Computed values

[optB88-vdW] B2BrI5 (space group Pm, #6): formation energy = -0.70 eV per atom
[LDA] BaNiSe3 (space group P63/mmc, #194) (remark: doubtful: it includes the strain energy of another functional's geometry): formation energy = -0.87 eV per atom